Task: estimate the rVV10 result for V2NbS6 (space group P-31m) (remark: doubtful: the cell and its end members may not have kept one structure).
Answer: enthalpy of mixing ΔH_mix from the P-3m1 end members VS2 and NbS2 6.386 meV atom⁻¹